Compound  Space group  Theory  Hole effective mass along a direction 5° from [101] [m_0]  Hole effective mass along a direction 11° from [10−1] [m_0]
NaCaMnCl5  C2/c, No. 15  r2SCAN+U+rVV10  2.3  18